Simulation summary

Within DFT-r2SCAN, Ba2Ga3Si in P6/mmm (remark: doubtful: two programs disagree under PBEsol) is found to have a lattice constant a of 8.666 Å.